Calculated properties

trigonal Co₁₀NbW (P312), at 1.5 gigapascals; TM; density of states within about 0.4 eV of the Fermi level: 1.191 states/eV per atom; spin polarisation near the Fermi level: -43.29 %; largest spin moment on one atom: 1.333 μB
trigonal Se₄TaZr (P-3m1); HSE06+D3(BJ) (remark: doubtful: it includes the strain energy of another functional's geometry); energy of formation: -1.17 eV per atom